A Cl atom (bonded to 3 Cu of the surface; one of 2 alike) of reacted SO2Cl2 (split into O2S (on Cu) and 2 × Cl (on Cu)) on bare Cu(111) (coverage 1.14 per nm²) was studied in r2SCAN+rVV10 (remark: other products may be lower), where its shortest Cl–Cu bond length to the surface equals 2.36 Å, its longest Cl–Cu bond length to the surface equals 2.39 Å and its z − z(top heavy atom of the adsorbate-free surface) equals 1.9 Å.